O vacancy near the interface of an amorphous HfO$_2$ layer on a WS$_2$ monolayer, 5.1 Å inside amorphous HfO$_2$ from interface 2, site coordinated by 3 Hf, Fermi level at the valence band maximum of single-layer WS$_2$, relative to O$_2$ molecules; HSE06+D3(BJ) (remark: one site in one model; the defect moves or rebonds away from this site; not converged with the cell's size; a lower structure may be missing; not checked against measurements); defect formation energy E$_f$ for q = +2: -0.71 eV
interstitial H near the interface of Al2O3 on Al0.25Ga0.75N(0001), 5.1 Å into the amorphous Al2O3 from interface 1, the Ga face, (0001), of Al0.25Ga0.75N against Al2O3, bonded to 1 O at charge +1, bonded to 2 Al at charge -1, Fermi level at the VBM of Al0.25Ga0.75N, against H2 molecules; hybrid DFT (HSE06) (remark: one site in one model; its depth differs with its charge; not checked against measurements); defect formation energy E$_f$ for q = -1: 3.73 eV
O_i point defect near the interface of a-HfO$_2$ on a-InGaZn$_4$O$_7$, 4.0 Å from interface 2 in a-InGaZn$_4$O$_7$, bonded to 1 O for q = +2 and to 4 Zn for q = -2, E$_F$ at the VBM of a-InGaZn$_4$O$_7$, relative to O$_2$ molecules; HISS (remark: one site in one model; not converged with the cell's size; not checked against measurements); defect formation energy E$_f$ for q = +2: -2.12 eV; defect formation energy E$_f$ for q = +1: -0.66 eV
Cu substituting for In near the a-HfO$_2$/a-In$_3$GaZn$_2$O$_8$ interface, 0.6 Å into the amorphous In3GaZn2O8 from interface 2, at a site bonded to 6 O, Fermi level at the VBM of amorphous In3GaZn2O8, against fcc Cu and tetragonal In; DFT (r2SCAN) (remark: one site in one model; a lower electronic state wasn't relaxed; not checked against measurements); defect formation energy E$_f$ for q = -2: 6.97 eV
H_ad on the Al-terminated Al$_3$Ti(110) slab already bearing 3.6 CH$_3$CH(CH$_3$)O adsorbates per nm², lateral cell area: 1.4 nm²; RPBE//rev-vdW-DF2 (remark: the same calculation in rev-vdW-DF2 missed its lab check on clean surfaces); reaction energy of formation from gaseous H$_2$: -0.13 eV; change in adsorption energy relative to the clean surface (positive = weaker binding): -0.15 eV
an O vacancy near the interface of Al2SiO5 on GaN(0001), 2.6 Å into the amorphous Al2SiO5 from interface 1, the Ga face, (0001), of GaN against Al2SiO5, at a site bonded to 2 Si, Fermi level at the VBM of GaN, against O2 molecules; HISS (remark: one site in one model; a nearby site is lower; a lower state of another sort isn't counted; not checked against measurements); defect formation energy E$_f$ for q = 0: 6.00 eV
an O vacancy near the interface of Al2O3 on Ge(001), 6.0 Å into the amorphous Al2O3 from interface 2, the lower (001) face of Ge against Al2O3, at a site bonded to 3 Al, Fermi level at the VBM of Ge, against O2 molecules; hybrid DFT (HSE06) (remark: one site in one model; not converged with the cell's size; not checked against measurements); defect formation energy E$_f$ for q = +1: 5.10 eV
Si vacancy near the interface of SiO$_2$ on the polar faces of 4H-SiC (model 4), 6.4 Å into the 4H-SiC from interface 2, the C face, (000-1), of 4H-SiC against SiO2, at a site bonded to 4 C, Fermi level at the VBM of 4H-SiC, against Si; hybrid DFT (HSE06) (remark: one site in one model; the defect moves or rebonds away from this site; a broken-symmetry spin state; not checked against measurements); defect formation energy E$_f$ for q = 0: 7.33 eV